Computed values

Calculations on Pt3Ge (I4/mcm) (r2SCAN structure) with HSE06 (remark: the lattice has imaginary phonons at 295 K in one or more functionals) yield a ballistic conductance per area (across the (001) plane) of 0.0963 ×10¹⁵ S/m², a ballistic conductance per area (across the (100) plane) of 0.104 ×10¹⁵ S/m², a ballistic conductance per area (across the (110) plane) of 0.0964 ×10¹⁵ S/m², a ballistic conductance per area (across the (101) plane) of 0.102 ×10¹⁵ S/m² and a ballistic conductance per area (across the (111) plane) of 0.0997 ×10¹⁵ S/m².

Calculations on hexagonal Ba3CrN3 (P6_3/m) (crystal structure from r2SCAN) with r2SCAN (remark: the structure isn't fully relaxed) yield a ballistic conductance per area (across the (0001) plane) of 0.129 ×10¹⁵ S/m², a ballistic conductance per area (across the (10-10) plane) of 0.0152 ×10¹⁵ S/m², a ballistic conductance per area (across the (11-20) plane) of 0.0150 ×10¹⁵ S/m² and a ballistic conductance per area (across the (10-11) plane) of 0.103 ×10¹⁵ S/m².

Calculations on rhombohedral Ca3Ag2Al7 (R-3m) (crystal structure from r2SCAN) with LAK yield a ballistic conductance per area (across the (0001) plane) of 0.308 ×10¹⁵ S/m², a ballistic conductance per area (across the (10-10) plane) of 0.509 ×10¹⁵ S/m², a ballistic conductance per area (across the (11-20) plane) of 0.522 ×10¹⁵ S/m² and a ballistic conductance per area (across the (10-11) plane) of 0.503 ×10¹⁵ S/m².

Calculations on C14 Laves phase KPb2 (crystal structure from r2SCAN) with r2SCAN yield a ballistic conductance per area (across the (0001) plane) of 0.304 ×10¹⁵ S/m², a ballistic conductance per area (across the (10-10) plane) of 0.322 ×10¹⁵ S/m², a ballistic conductance per area (across the (11-20) plane) of 0.341 ×10¹⁵ S/m² and a ballistic conductance per area (across the (10-11) plane) of 0.342 ×10¹⁵ S/m².

Calculations on tetragonal Pd5GaAs (P4/mmm) (crystal structure from r2SCAN) with r2SCAN yield a ballistic conductance per area (across the (001) plane) of 0.228 ×10¹⁵ S/m², a ballistic conductance per area (across the (100) plane) of 0.188 ×10¹⁵ S/m², a ballistic conductance per area (across the (110) plane) of 0.196 ×10¹⁵ S/m², a ballistic conductance per area (across the (101) plane) of 0.197 ×10¹⁵ S/m² and a ballistic conductance per area (across the (111) plane) of 0.194 ×10¹⁵ S/m².

With PBEsol, we obtain for NiCuSb2 (P-3m1) (r2SCAN structure) a ballistic conductance per area (across the (0001) plane) of 0.574 ×10¹⁵ S/m², a ballistic conductance per area (across the (10-10) plane) of 0.712 ×10¹⁵ S/m², a ballistic conductance per area (across the (11-20) plane) of 0.726 ×10¹⁵ S/m² and a ballistic conductance per area (across the (10-11) plane) of 0.654 ×10¹⁵ S/m².

Calculations on orthorhombic ZrNiSb (Pnma) (after r2SCAN structural relaxation, unit cell with b < a < c) with HSE06 yield a ballistic conductance per area (across the (111) plane) of 0.327 ×10¹⁵ S/m².

With r2SCAN, we obtain for B2 AuCd (remark: not checked against measurements; the lattice has imaginary phonons at 295 K in one or more functionals) a ballistic conductance per area (across the (001) plane) of 0.813 ×10¹⁵ S/m², a ballistic conductance per area (across the (110) plane) of 0.795 ×10¹⁵ S/m², a ballistic conductance per area (across the (111) plane) of 0.826 ×10¹⁵ S/m² and a ballistic conductance per area (mean over all planes) of 0.806 ×10¹⁵ S/m².

With PBEsol, we obtain for WPt2 (Immm) (r2SCAN structure, axes a < b < c) a ballistic conductance per area (across the (111) plane) of 1.04 ×10¹⁵ S/m².

With HSE06, we obtain for cubic LiCu2Ge (Fm-3m) (crystal structure from r2SCAN) a ballistic conductance per area (across the (001) plane) of 0.802 ×10¹⁵ S/m², a ballistic conductance per area (across the (110) plane) of 0.785 ×10¹⁵ S/m² and a ballistic conductance per area (across the (111) plane) of 0.804 ×10¹⁵ S/m².

Calculations on KHg2 (Imma) (r2SCAN structure, axes a < b < c) with r2SCAN + SOC yield a ballistic conductance per area (across the (111) plane) of 0.394 ×10¹⁵ S/m².

Calculations on orthorhombic TaRhP (Pnma) (after r2SCAN structural relaxation, unit cell with b < a < c) with PBEsol yield a ballistic conductance per area (across the (111) plane) of 0.488 ×10¹⁵ S/m².

Calculations on Ba4Bi3 (I-43d) (r2SCAN structure) with LAK (remark: without dispersion, so weakly bound layers or chains may lie too far apart) yield a ballistic conductance per area (across the (001) plane) of 0.172 ×10¹⁵ S/m², a ballistic conductance per area (across the (110) plane) of 0.167 ×10¹⁵ S/m² and a ballistic conductance per area (across the (111) plane) of 0.167 ×10¹⁵ S/m².

Calculations on tetragonal CaZn11 (I4_1/amd) (crystal structure from r2SCAN) with PBEsol yield a ballistic conductance per area (across the (001) plane) of 0.294 ×10¹⁵ S/m², a ballistic conductance per area (across the (100) plane) of 0.341 ×10¹⁵ S/m², a ballistic conductance per area (across the (110) plane) of 0.334 ×10¹⁵ S/m², a ballistic conductance per area (across the (101) plane) of 0.320 ×10¹⁵ S/m² and a ballistic conductance per area (across the (111) plane) of 0.329 ×10¹⁵ S/m².

With r2SCAN + SOC, we obtain for hexagonal LaIr3Ge2 (P6/mmm) (crystal structure from r2SCAN) a ballistic conductance per area (across the (0001) plane) of 0.616 ×10¹⁵ S/m², a ballistic conductance per area (across the (10-10) plane) of 0.233 ×10¹⁵ S/m², a ballistic conductance per area (across the (11-20) plane) of 0.233 ×10¹⁵ S/m² and a ballistic conductance per area (across the (10-11) plane) of 0.525 ×10¹⁵ S/m².

Calculations on hexagonal LuPdAl (P-62m) with LAK (remark: not checked against measurements; the lattice has imaginary phonons at 295 K in one or more functionals) yield a ballistic conductance per area (across the (0001) plane) of 0.748 ×10¹⁵ S/m², a ballistic conductance per area (across the (10-10) plane) of 0.453 ×10¹⁵ S/m², a ballistic conductance per area (across the (11-20) plane) of 0.460 ×10¹⁵ S/m², a ballistic conductance per area (across the (10-11) plane) of 0.749 ×10¹⁵ S/m² and a ballistic conductance per area (mean over all planes) of 0.620 ×10¹⁵ S/m².

With r2SCAN, we obtain for hexagonal ZrMoP (P-62m) (crystal structure from r2SCAN) a ballistic conductance per area (across the (0001) plane) of 0.354 ×10¹⁵ S/m², a ballistic conductance per area (across the (10-10) plane) of 0.219 ×10¹⁵ S/m², a ballistic conductance per area (across the (11-20) plane) of 0.222 ×10¹⁵ S/m² and a ballistic conductance per area (across the (10-11) plane) of 0.330 ×10¹⁵ S/m².

Calculations on hexagonal Ta2V3Si (P6_3/mmc) (crystal structure from r2SCAN) with r2SCAN + SOC yield a ballistic conductance per area (across the (0001) plane) of 0.656 ×10¹⁵ S/m², a ballistic conductance per area (across the (10-10) plane) of 0.489 ×10¹⁵ S/m², a ballistic conductance per area (across the (11-20) plane) of 0.501 ×10¹⁵ S/m² and a ballistic conductance per area (across the (10-11) plane) of 0.556 ×10¹⁵ S/m².

Calculations on cubic Na3Pt4Ge4 (I-43m) (crystal structure from r2SCAN) with LAK yield a ballistic conductance per area (across the (001) plane) of 0.298 ×10¹⁵ S/m², a ballistic conductance per area (across the (110) plane) of 0.296 ×10¹⁵ S/m² and a ballistic conductance per area (across the (111) plane) of 0.307 ×10¹⁵ S/m².

With LAK, we obtain for YRhGe (Pnma) (r2SCAN structure, axes b < a < c) a ballistic conductance per area (across the (001) plane) of 0.263 ×10¹⁵ S/m², a ballistic conductance per area (across the (100) plane) of 0.274 ×10¹⁵ S/m², a ballistic conductance per area (across the (010) plane) of 0.377 ×10¹⁵ S/m², a ballistic conductance per area (across the (110) plane) of 0.357 ×10¹⁵ S/m², a ballistic conductance per area (across the (101) plane) of 0.286 ×10¹⁵ S/m² and a ballistic conductance per area (across the (011) plane) of 0.375 ×10¹⁵ S/m².

With PBEsol, we obtain for L12 MgAg3 (Pm-3m) (r2SCAN structure) a ballistic conductance per area (across the (001) plane) of 0.827 ×10¹⁵ S/m², a ballistic conductance per area (across the (110) plane) of 0.891 ×10¹⁵ S/m² and a ballistic conductance per area (across the (111) plane) of 0.873 ×10¹⁵ S/m².

Calculations on HfNiGa (P-62m) (r2SCAN structure) with r2SCAN yield a ballistic conductance per area (across the (0001) plane) of 0.579 ×10¹⁵ S/m², a ballistic conductance per area (across the (10-10) plane) of 0.0674 ×10¹⁵ S/m², a ballistic conductance per area (across the (11-20) plane) of 0.0672 ×10¹⁵ S/m² and a ballistic conductance per area (across the (10-11) plane) of 0.502 ×10¹⁵ S/m².

Calculations on tetragonal TiCu2P (I4_1/amd) (crystal structure from r2SCAN) with PBEsol yield a ballistic conductance per area (across the (001) plane) of 0.354 ×10¹⁵ S/m², a ballistic conductance per area (across the (100) plane) of 0.455 ×10¹⁵ S/m², a ballistic conductance per area (across the (110) plane) of 0.487 ×10¹⁵ S/m², a ballistic conductance per area (across the (101) plane) of 0.454 ×10¹⁵ S/m² and a ballistic conductance per area (across the (111) plane) of 0.486 ×10¹⁵ S/m².

Calculations on hexagonal Zr5Sn3B (P6_3/mcm) (crystal structure from r2SCAN) with LAK yield a ballistic conductance per area (across the (0001) plane) of 0.463 ×10¹⁵ S/m², a ballistic conductance per area (across the (10-10) plane) of 0.182 ×10¹⁵ S/m², a ballistic conductance per area (across the (11-20) plane) of 0.187 ×10¹⁵ S/m² and a ballistic conductance per area (across the (10-11) plane) of 0.399 ×10¹⁵ S/m².

Calculations on YB12 (Fm-3m) (r2SCAN structure) with LAK yield a ballistic conductance per area (across the (001) plane) of 0.359 ×10¹⁵ S/m², a ballistic conductance per area (across the (110) plane) of 0.408 ×10¹⁵ S/m² and a ballistic conductance per area (across the (111) plane) of 0.416 ×10¹⁵ S/m².

With r2SCAN, we obtain for tetragonal Ru4Al3B2 (P4/mmm) (crystal structure from r2SCAN) a ballistic conductance per area (across the (001) plane) of 0.445 ×10¹⁵ S/m², a ballistic conductance per area (across the (100) plane) of 0.261 ×10¹⁵ S/m², a ballistic conductance per area (across the (110) plane) of 0.269 ×10¹⁵ S/m², a ballistic conductance per area (across the (101) plane) of 0.431 ×10¹⁵ S/m² and a ballistic conductance per area (across the (111) plane) of 0.419 ×10¹⁵ S/m².

Calculations on Cu3Sn (P63/mmc) (r2SCAN structure) with LAK yield a ballistic conductance per area (across the (0001) plane) of 0.712 ×10¹⁵ S/m², a ballistic conductance per area (across the (10-10) plane) of 0.745 ×10¹⁵ S/m², a ballistic conductance per area (across the (11-20) plane) of 0.765 ×10¹⁵ S/m² and a ballistic conductance per area (across the (10-11) plane) of 0.773 ×10¹⁵ S/m².

Calculations on La3Nb2N6 (I4/mmm) (r2SCAN structure) with HSE06 yield a ballistic conductance per area (across the (001) plane) of 0.0209 ×10¹⁵ S/m², a ballistic conductance per area (across the (100) plane) of 0.239 ×10¹⁵ S/m², a ballistic conductance per area (across the (110) plane) of 0.257 ×10¹⁵ S/m², a ballistic conductance per area (across the (101) plane) of 0.235 ×10¹⁵ S/m² and a ballistic conductance per area (across the (111) plane) of 0.254 ×10¹⁵ S/m².

With RPBE, we obtain for D022 NbPd3 (I4/mmm) (remark: not checked against measurements) a ballistic conductance per area (across the (001) plane) of 0.441 ×10¹⁵ S/m², a ballistic conductance per area (across the (100) plane) of 0.587 ×10¹⁵ S/m², a ballistic conductance per area (across the (110) plane) of 0.628 ×10¹⁵ S/m², a ballistic conductance per area (across the (101) plane) of 0.558 ×10¹⁵ S/m², a ballistic conductance per area (across the (111) plane) of 0.608 ×10¹⁵ S/m² and a ballistic conductance per area (mean over all planes) of 0.552 ×10¹⁵ S/m².

Calculations on HfRhGe (P-62m) (r2SCAN structure) with r2SCAN + SOC yield a ballistic conductance per area (across the (0001) plane) of 0.458 ×10¹⁵ S/m², a ballistic conductance per area (across the (10-10) plane) of 0.305 ×10¹⁵ S/m², a ballistic conductance per area (across the (11-20) plane) of 0.309 ×10¹⁵ S/m² and a ballistic conductance per area (across the (10-11) plane) of 0.448 ×10¹⁵ S/m².

With PBEsol, we obtain for orthorhombic MoNi3 (Pmmn) (geometry optimized at the r²SCAN level, axis convention a < c < b) a ballistic conductance per area (across the (111) plane) of 0.695 ×10¹⁵ S/m².

Calculations on tetragonal Lu2Pd2Pb (P4/mbm) (crystal structure from r2SCAN) with LAK yield a ballistic conductance per area (across the (001) plane) of 0.556 ×10¹⁵ S/m², a ballistic conductance per area (across the (100) plane) of 0.404 ×10¹⁵ S/m², a ballistic conductance per area (across the (110) plane) of 0.395 ×10¹⁵ S/m², a ballistic conductance per area (across the (101) plane) of 0.583 ×10¹⁵ S/m² and a ballistic conductance per area (across the (111) plane) of 0.580 ×10¹⁵ S/m².